At the r²SCAN+rVV10 with HSE06 band edges level, P2/c NiWO4(010) on P63mc BeO(11-20) shows a valence offset (film less substrate) of 0.276 eV and a conduction offset (film less substrate) of -5.43 eV.

At the r²SCAN+rVV10 with HSE06 band edges level, lanthanum gallate (100) (Pnma) with a cobalt(II) fluoride (100) (P4₂/mnm) overlayer shows a valence offset (film less substrate) of 0.719 eV and a conduction offset (film less substrate) of 0.182 eV.

At the r²SCAN+rVV10 with HSE06 band edges level, Ccce AuSn4(001) on P-1 In4Sn3O12(001) (remark: this method failed a lab check: a barrier's change between two metals on one substrate) shows an electron barrier of -0.390 eV and a hole barrier of 3.17 eV.

According to r²SCAN+rVV10 with HSE06 band edges, a Mo₂GaC(0001) (P6₃/mmc)/manganese sulfide (100) (Fm3̄m) stack (remark: this method failed a lab check: a barrier's change between two metals on one substrate) has an electron barrier of 0.935 eV and a hole barrier of 1.88 eV.

According to HSE06 with spin–orbit coupling, the junction between Ga₀.₅In₀.₅P and Al₀.₆₈₇₅In₀.₃₁₂₅P grown on GaAs(001) has an electron barrier from the first layer into the second of -0.165 eV, a hole barrier from the first layer into the second of 0.312 eV, a calculated first layer's gap of 1.94 eV and a calculated second layer's gap of 2.09 eV.

At the r²SCAN+rVV10 level, R-3m LiRhO2(10-14) on R-3m CuRhO2(01-12) shows a work of separation of 2.53 J/m², a shortest distance across of 1.99 Å and an interface dipole of -0.500 eV.

According to r²SCAN+rVV10, indium phosphide (110) (F4̄3m) covered by lanthanum yttrium oxide (100) (Pnma) has a work of separation of 1.37 J/m², a shortest distance across of 2.12 Å and an interface dipole of -0.845 eV.

According to HSE06 with spin–orbit coupling, GaAs/InP on In0.75Ga0.25P(001) has an electron barrier from the first layer into the second of -0.0161 eV, a hole barrier from the first layer into the second of 0.435 eV, a calculated first layer's gap of 0.992 eV and a calculated second layer's gap of 1.41 eV. In experiments on the interface of InP with GaAs, the conduction band offset is 0.43 eV (in size).

At the r²SCAN+rVV10 level, indium tantalate (110) (P2/c) covered by lead selenide (110) (Fm3̄m) shows a work of separation of 0.664 J/m², a shortest distance across of 2.33 Å and an interface dipole of -0.140 eV.

According to r²SCAN+rVV10 with HSE06 band edges, a HfIr₃(110) (Pm3̄m)/ScPtSb(110) (F4̄3m) stack (remark: this method failed a lab check: a barrier's change between two metals on one substrate) has an electron barrier of 0.978 eV and a hole barrier of -0.201 eV.

According to r²SCAN, iridium on an InGaAs₂(110) substrate has an interface energy of 0.937 J/m².

According to r²SCAN+rVV10 with HSE06 band edges, P213 RhSi(100) on P2/c YTaO4(11-1) (remark: this method failed a lab check: a barrier's change between two metals on one substrate) has an electron barrier of 1.64 eV and a hole barrier of 3.99 eV.